DFT results

formula & space group & system & measured & theory & remark & result \\
\hline
Zn₂CdCoO₄ & Pm, No. 6 & - & - & MACE-MPA-0 (machine-learned potential) & - & lowest optical phonon frequency at Γ (imaginary shown as negative) 64.00 1/cm \\
Sn₂GeSiO₈ & C2, No. 5 & biaxially strained by -1% in the (001) plane & - & GGA-PBEsol & doubtful & hole effective mass mh* harmonically averaged over directions 6.088 m_e \\
Al₂HgBa₂O₆ & R3̄m, No. 166 & - & - & PBE+D3 & - & average volume per atom 17.2 Å^3/atom \\
rock-salt BaS & Fm-3m & at 0.5 GPa & BaS (NaCl type, Fm-3m) at ambient pressure: smallest direct gap 3.94 eV (single crystal, 2 K, direct gap at X point) & r²SCAN & - & calculated smallest valence-to-conduction band gap at the same k-point 2.671 eV \\
BaSrAsCl & P4/mmm & - & - & GGA-PBEsol & - & modulus of rigidity (Hill average) 21.67 GPa; polycrystalline Young's modulus (Hill) 54.41 GPa; elastic stiffness c11 63.71 GPa; elastic stiffness c12 34.38 GPa; elastic stiffness c13 8.91 GPa; elastic stiffness c33 102.3 GPa \\
Au2Cu2SnSb & I4mm & - & - & GGA-PBEsol & - & average volume per atom 18.0 Å^3/atom \\
W₄S₃Se₅ & P3m1, No. 156 & P3m1-type order, 15% pairs of dissimilar atoms & - & RPBE & - & calculated Eg 0.43 eV \\
Zr₃HfC₄ & Pm3̄m, No. 221 & +2% [111] uniaxial strain & - & GGA-PBEsol & - & average volume per atom 12.7 Å^3/atom \\
ScLaB₂Se₆ & R3̄, No. 148 & - & - & MACE-MPA-0 (machine-learned potential) & - & formation enthalpy -0.88 eV per atom \\
AgLa₃SiS₇ & P6₃, No. 173 & - & - & MACE-MPA-0 (machine-learned potential) & - & formation enthalpy -1.62 eV per atom \\
EuMg & Pm3̄m, No. 221 & -2% [001] uniaxial strain & - & r²SCAN & doubtful & density of states within about 0.2 eV of the Fermi energy 1.512 states/eV per atom; near-EF spin polarization 52.08 % \\
MgSnO2 & P21/m & +3.6% shear strain between [001] and [010] & - & optB88-vdW & - & calculated smallest valence-to-conduction band gap at the same k-point 2.380 eV \\
CoPt₂Fe₆Mn & P4mm, No. 99 & - & - & PET-OMat-S (machine-learned potential) & - & lowest optical phonon frequency at Γ (imaginary shown as negative) 56.95 1/cm \\
Al₄Ba & I4/mmm, No. 139 & - & - & LDA & without LO-TO splitting & highest-frequency Γ mode without LO–TO splitting 345 1/cm \\
LiNaB₂O₄ & I4̄, No. 82 & I4̄-type order, 33% pairs of dissimilar atoms & - & LAK & doubtful: it includes the strain energy of another functional's geometry & energy per atom referenced to the I4̄-ordered phase with 100% unlike pairs -2.633 meV/atom \\
SnMg₂SiN₄ & I4̄, No. 82 & biaxially strained by -1% in the (001) plane & - & vdW-DF-cx & - & hole effective mass mh* harmonically averaged over directions 1.116 m_e \\